{"compound": "BaTiNiAs2", "system": "(100) film, about 12 Å thick, with Ta for the outermost Ti", "method": "PBEsol", "average nearest-neighbor distance ⟨dNN⟩ [Å]": 2.598, "vertical height h between the lowest and highest atoms [Å]": 10.16, "substituent–host NN distance in the slab [Å]": 2.467}
{"compound": "SrSiV2O8(10-10)", "space_group": "P-3", "system": "9.2 Å thick layer", "method": "HISS", "EA [eV]": 4.84}
{"compound": "Ca8Rh", "space_group": "Fm-3m", "method": "PBEsol", "remark": "without LO-TO splitting", "maximum zone-center phonon frequency (no LO-TO splitting) [cm⁻¹]": 217}
{"compound": "PdFeOTe(100)", "space_group": "P4/nmm", "system": "5.8 Å thick layer", "method": "PBEsol", "average DOS within approximately ±0.2 eV of the Fermi level [states/eV per atom]": 0.645, "spin polarization around the Fermi energy [%]": -41.69, "highest spin moment of any atom [μB]": 3.075}
{"compound": "Fe2Si3", "space_group": "P-3m1", "system": "iron-site ruthenium, site fraction 1/18", "method": "HSE06", "substitution energy [eV]": -1.42}
{"compound": "TlCrO2Cl2", "space_group": "Pmm2", "system": "chromium-site cobalt, site fraction 1/4", "method": "rVV10", "cell spin magnetic moment [μB]": 11, "highest spin moment of any atom [μB]": 2.383}
{"compound": "PdAu", "space_group": "Pmma", "method": "optB88-vdW", "average DOS within approximately ±0.2 eV of the Fermi level [states/eV per atom]": 0.736, "mean Fermi speed [10⁵ m/s]": 3.665}
{"compound": "Hf3AlN", "space_group": "Cmcm", "system": "hafnium-site silver (14-fold site), site fraction 1/18", "method": "r2SCAN+rVV10", "average DOS within approximately ±0.4 eV of the Fermi level [states/eV per atom]": 0.479}
{"compound": "LaZr4Se8", "space_group": "R-3m", "system": "selenium-site bromine (3-fold site), site fraction 1/16", "method": "r2SCAN", "lattice parameter a [Å]": 7.589, "unit-cell edge length c [Å]": 21.24, "avg. dopant–NN distance (3 neighbors) [Å]": 2.838, "relative change in volume per atom [%]": -0.111}
{"compound": "Sr2MgIn7", "space_group": "P-4m2", "method": "r2SCAN+SOC", "average DOS within approximately ±0.4 eV of the Fermi level [states/eV per atom]": 0.266}
{"compound": "Ba4GaTaO8", "space_group": "Cmmm", "method": "r2SCAN", "lattice parameter a [Å]": 5.760, "b [Å]": 13.25, "unit-cell edge length c [Å]": 5.750}
{"compound": "B1 CaO", "system": "oxygen-site silicon, site fraction 1/16", "method": "DD-PBE0", "theoretical ε(lowest unoccupied) − ε(highest occupied) [eV]": 0.000, "cell spin magnetic moment [μB]": 2, "highest spin moment of any atom [μB]": 0.539}
{"compound": "Hf3Fe2Cu", "space_group": "P4/mmm", "method": "SevenNet-0 (machine-learned potential)", "remark": "without LO-TO splitting", "maximum zone-center phonon frequency (no LO-TO splitting) [cm⁻¹]": 174}
{"compound": "Hf2Ta3V2C7", "space_group": "R3m", "system": "carbon-site phosphorus (site 3 of 7), with 14.3% phosphorus", "method": "optB88-vdW", "average DOS within approximately ±0.4 eV of the Fermi level [states/eV per atom]": 0.467}
{"compound": "Li10Ga2SeS7", "space_group": "P-1", "system": "intermediate pair", "method": "LDA", "remark": "doubtful: it includes the strain energy of another functional's geometry", "pair interaction energy E_int (negative values indicate attraction) [eV]": -0.006}
{"compound": "CsTiSeS2", "space_group": "P-1", "method": "HSE06", "theoretical minimum vertical band gap [eV]": 1.857}
{"compound": "Rb3TaSe2Po2(110)", "space_group": "Fmm2", "system": "17.0 Å thick layer", "method": "r2SCAN", "IP [eV]": 4.92}
{"compound": "PdRuF6", "space_group": "R-3", "system": "ruthenium-site osmium, site fraction 1/4", "method": "r2SCAN", "remark": "doubtful: the cells may be in different spin or electronic states, so their differences needn't come from the stated change", "substitution energy [eV]": 0.29}
{"compound": "Sr2HfS4(100)", "space_group": "Pbam", "system": "7.3 Å thick layer", "method": "r2SCAN", "EA [eV]": 3.10}
{"compound": "AgVF6", "space_group": "P42/mcm", "system": "neutral vanadium vacancy, 32-atom host supercell, chemical potentials taken from the elemental phases", "method": "r2SCAN+D3(BJ)", "remark": "doubtful: it includes the strain energy of another functional's geometry", "formation energy [eV]": 17.07}
{"compound": "Au3Ag2", "space_group": "P4/m", "system": "(110) surface, 18.0 Å film", "method": "r2SCAN", "average nearest-neighbor distance ⟨dNN⟩ [Å]": 2.845, "film thickness measured between the outermost atomic centers [Å]": 17.20, "minimum atomic pair distance r_min [Å]": 2.768}
{"compound": "SnPtS3Se", "space_group": "Cm", "system": "As substituting for Se (next to 3 Sn), 1 in 6", "method": "r2SCAN+D3(BJ)-ATM+SOC", "remark": "doubtful: it includes the strain energy of another functional's geometry", "substitution energy [eV]": 1.85}
{"compound": "Fe2RhAu(100)", "space_group": "I4/mmm", "system": "7.6 Å thick layer", "method": "r2SCAN", "electron work function [eV]": 4.69}
{"compound": "InNbO4", "space_group": "C2/m", "system": "indium-site cadmium, site fraction 1/6", "method": "HSE06", "remark": "doubtful: it includes the strain energy of another functional's geometry", "substitution energy [eV]": 3.99}
{"compound": "In2AsSb", "space_group": "Pm", "system": "neutral indium vacancy (site 3 of 6), supercell of 24 atoms", "method": "PBEsol+D3(BJ)", "theoretical ε(lowest unoccupied) − ε(highest occupied) [eV]": 0.000}
{"compound": "MgRu2B2", "space_group": "P4/mbm", "system": "Pt substituting for Ru, 1 in 12", "method": "r2SCAN", "lattice parameter a [Å]": 6.117, "unit-cell edge length c [Å]": 2.861, "avg. dopant–NN distance (6 neighbors) [Å]": 2.391, "relative change in volume per atom [%]": 1.105}
{"compound": "La6RhZn2", "space_group": "P-62m", "method": "vdW-DF2", "average DOS within approximately ±0.4 eV of the Fermi level [states/eV per atom]": 1.313}
{"compound": "GeSb2Se4", "space_group": "R3m", "system": "sheet, 1 layer", "method": "rev-vdW-DF2", "remark": "doubtful", "IP [eV]": 5.83}
{"compound": "InGa3Al2P6", "space_group": "C222", "system": "neutral interstitial gallium, supercell of 24 atoms", "method": "r2SCAN+D3(BJ)", "theoretical ε(lowest unoccupied) − ε(highest occupied) [eV]": 0.000}
{"compound": "La4PdNi", "space_group": "P4/mcc", "system": "(101) surface, 4.7 Å film", "method": "r2SCAN", "average DOS within approximately ±0.2 eV of the Fermi level [states/eV per atom]": 1.281}
{"compound": "Cd7Se6Te", "space_group": "I-4m2", "method": "HSE06", "theoretical largest energy gap near the Fermi level [eV]": 1.272, "theoretical ε(lowest unoccupied) − ε(highest occupied) [eV]": 1.272}
{"compound": "TiTe", "space_group": "Pnma", "system": "tellurium-site bromine, site fraction 1/16", "method": "r2SCAN", "average DOS within approximately ±0.4 eV of the Fermi level [states/eV per atom]": 0.665}